Calculated properties

Calculations on Mg2Ag3Sn2 (Immm) with r2SCAN yield a states at the Fermi level per eV per atom of its element (Ag 4d) of 0.049, a states at the Fermi level per eV per atom of its element (Sn 5s) of 0.060 and a states at the Fermi level per eV per atom of its element (Sn 5p) of 0.56.